Computed values

CHCHCH_ads on platinum (111)
functional: rev-vdW-DF2
shortest bond from adsorbate C to surface Pt: 2.01 Å
C-H bond length within the adsorbate: 1.10 Å
longest C-C bond length within the adsorbate: 1.46 Å